Ba2AgScO4 (space group P4/mmm) was studied in r2SCAN, where its theoretical density equals 5.71 g/cc, its decomposition energy ΔEd (compound minus competing phases) equals -12 meV atom⁻¹ and its atomization energy per atom equals 5.49 eV atom⁻¹.
Within r2SCAN, MgCrRhS4 (magnesium chromium rhodium sulfide) (space group Imma) (temperature: 300) is found to have a four-phonon contribution to the total scattering rate of heat-carrying phonons at 300 K (BTE, r2SCAN) of 3.8 % and a mean free path above which phonons carry half of the heat at 300 K (Boltzmann transport, r²SCAN) of 169.2 nm.
CuBe2GaTe4 (space group I-4) was studied in r2SCAN, where its theoretical density equals 5.53 g/cc, its decomposition energy ΔEd (compound minus competing phases) equals 14 meV atom⁻¹ and its atomization energy per atom equals 3.32 eV atom⁻¹.
Within r²SCAN+rVV10, BeSc2S4 (beryllium scandium sulfide) (space group Fd-3m) is found to have a theoretical density of 2.86 g/cc, a decomposition energy ΔEd (compound minus competing phases) of 72 meV atom⁻¹ and an atomization energy per atom of 5.38 eV atom⁻¹.
InAsS4 (space group I-4) was studied in DD-r²SCANH with spin-orbit coupling, where its calculated bandgap energy equals 3.4 eV.
Na2LiMgB6C6 (space group P312) was studied in isotropic Eliashberg theory in r²SCAN, where its superconducting critical temperature Tc from the isotropic Eliashberg equations equals 34.3 K.
The (100) surface of Mg4AuGaSi (magnesium gold gallium silicide) (space group P4/mmm) was studied in r2SCAN, where its WF equals 3.6 eV.
Cu2ZnSnSeS3 (space group P1) was studied in HSE06, where its phonon thermal conductivity in the direction of highest conductivity at 300 K from HSE06 Boltzmann transport calculations equals 7.65 W/m·K.
In2TiSe5 (indium titanium selenide) (space group P-1) was studied in r²SCAN+rVV10, where its net spin moment equals 0.0 Bohr magnetons per atom.
The (301) surface of CuGe2P3 (space group Imm2) was studied in r2SCAN, where its surface energy per unit area equals 0.9 J/m^2.
Within r2SCAN, NaAgZn4Sc2O8 (space group P63/mmc) is found to have a V/N of 12 Å3/atom.
Within r2SCAN, a (101)-oriented ordered ZnGe0.5Si0.5Sb2 surface (space group I-4) (remark: may be polar) is found to have a surface energy per unit area of 0.6 J/m^2.
Within Boltzmann equation in r²SCAN, GePN3 (space group Cc) (temperature: 300) is found to have an orientationally averaged κ_lat at 300 K from r2SCAN of 51.6 W/m·K, a lowest principal lattice thermal conductivity at 300 K from the phonon Boltzmann equation with r2SCAN force constants of 43.23 W/m·K, a r2SCAN Boltzmann-transport lattice thermal conductivity anisotropy (highest/lowest direction) at 300 K of 1.38, a mean relative phonon linewidth at 300 K (BTE, r2SCAN) of 0.53 % and a fractional contribution of intermode tunnelling to κph at T = 300 K from the phonon Boltzmann equation in r2SCAN of 0.18 %.
Within Boltzmann equation in PET-MAD, on a structure that the potential relaxed and DFT didn't, BaBe5As2P2 (space group I-4m2) (temperature: 300) is found to have an off-diagonal fraction κOD/κL at 300 K (phonon Boltzmann transport, MLFF) of 5.55 %, a relative weight of the four-phonon channel in the scattering of phonons that carry heat, from MLIP-based Boltzmann transport at 300 K of 6.9 %, a phonon MFP at 50% of cumulative κL at 300 K from the Boltzmann transport equation with an MLIP of 12.3 nm, a κL along a at 300 K (MLIP, BTE) of 7.47 W/m·K, a b-axis lattice thermal conductivity at 300 K (machine-learned interatomic potential, phonon BTE) of 7.47 W/m·K and a lattice thermal conductivity along [001] at 300 K obtained by solving the BTE with MLIP force constants of 2.49 W/m·K.
Within r2SCAN, the Ra-Pd-Au compound Ra2Pd2Au (space group Cmce) is found to have an incompressibility of 50 GPa.
Within r²SCAN+rVV10, Tl2SnTeS2 (space group Cmcm) is found to have an incompressibility of 26 GPa.
zinc metaborate (space group I-4) (temperature: 300) was studied in Boltzmann equation in r²SCAN, where its orientationally averaged κ_lat at 300 K from r2SCAN equals 28.5 W/m·K, its lowest principal lattice thermal conductivity at 300 K from the phonon Boltzmann equation with r2SCAN force constants equals 28.28 W/m·K, its r2SCAN Boltzmann-transport lattice thermal conductivity anisotropy (highest/lowest direction) at 300 K equals 1.02, its mean relative phonon linewidth at 300 K (BTE, r2SCAN) equals 0.98 % and its fractional contribution of intermode tunnelling to κph at T = 300 K from the phonon Boltzmann equation in r2SCAN equals 0.77 %.
a (01-12)-oriented BiGeTe4 surface (space group P-3m1) was studied in r2SCAN, where its surface energy per unit area equals 0.3 J/m^2.
MgBeSiO4 (space group Pnma) (temperature: 300) was studied in Boltzmann equation in the hybrid HSE06, where its HSE06-BTE ⟨κl⟩ at 300 K equals 24.17 W/m·K, its smallest eigenvalue of κ_lat (HSE06, phonon BTE, T = 300 K) equals 15.69 W/m·K, its ratio of maximum to minimum directional lattice thermal conductivity at 300 K from the Boltzmann transport equation with HSE06 equals 1.89, its mean relative phonon linewidth at 300 K (BTE, HSE06) equals 0.90 % and its relative coherence contribution to the lattice thermal conductivity at 300 K (BTE, HSE06) equals 3.00 %.
Within r2SCAN, a (103)-oriented Be2SiS4 surface (space group I-4) (remark: may be polar) is found to have a surface energy per unit area of 0.8 J/m^2.
Rh2WO6 (rhodium tungsten oxide) (space group Pbcn) was studied in Meep, on r²SCAN+U with the gap of HSE06, where its wire-grid PER at 365 nm equals 27.6 dB and its wire-grid transmittance T at λ = 365 nm equals 66 %.
a (12-32)-oriented Nb9Ge2Sb surface (space group P-3c1) was studied in r2SCAN, where its surface energy per unit area equals 2.0 J/m^2.
Within HSE06, CaSc2Se4 (calcium scandium selenide) (space group P2/m) is found to have a calculated direct gap Eg^dir of 1.53 eV.
Within vdW-DF-cx, ScInSe2 (space group R-3m) is found to have a V/N of 25 Å3/atom.
Y3InS2 (space group P63/mmc) (element: In, at: M) was studied in r²SCAN, harmonic, where its one-dimensional root-mean-square displacement of indium at 0 K from r2SCAN equals 0.0521 Å and its one-dimensional root-mean-square displacement of indium at 298 K from r2SCAN equals 0.173 Å.
the Fe-Zn compound Fe3Zn (space group Fm-3m) was studied in r2SCAN, where its largest atomic magnetic moment equals 2.90 μ_B, its Js equals 1.90 T, its magnitude of the spin polarisation of the Fermi-level density of states equals 16 % and its E(lowest non-FM order) − E(FM) equals 123 meV per magnetic atom.
Within DD-r²SCANH, SiB4O8 (space group C2) is found to have a calculated bandgap energy of 11.5 eV.
Within DD-RSH-CAM with spin-orbit coupling, zinc-blende beryllium telluride is found to have an offset of the lowest direct gap above the band gap calculated with DD-RSH-CAM of 1.76 eV.
Within AMSET (on r²SCAN's bands), SrGe2O5 (space group Pnma) is found to have a μn (photodiode) of 30.9 cm²/(V s) and a μh (photodiode) of 0.3 cm²/(V s).
a (310)-oriented Ge3As4 surface (space group Pnma) was studied in r2SCAN (remark: may be polar), where its surface energy per unit area equals 0.5 J/m^2.
YWN3 (yttrium tungsten nitride) (space group C2/c) was studied in HSE06, where its calculated direct gap Eg^dir equals 3.54 eV.
Within r2SCAN, AlC2P (space group Pmc21) is found to have an ε_elec from r2SCAN of 6.78.